Calculated properties

revPBE+D3 predicts that ZnMgTe2 (P-4m2, tetragonal) has a computed band-gap energy of 1.86 eV.
GGA-PBEsol gives CuCoAl2 (P4/mmm, tetragonal) a cell parameter a of 2.841 Å, a c-axis lattice parameter of 5.975 Å, a crystallographic density Dx of 6.076 g cm⁻³, a mean nearest-neighbor separation of 2.477 Å, a shortest Co–neighbor distance in the first coordination shell of 2.450 Å and a longest Co bond length in the first coordination shell of 2.450 Å.
GGA-PBEsol predicts that In2TeS (Fmmm) has a formation energy of -0.31 eV per atom.
LAK predicts that Ni3Zn2O5 (R-3m, rhombohedral) (ISPIN = 1) has a computed band-gap energy of 0.00 eV.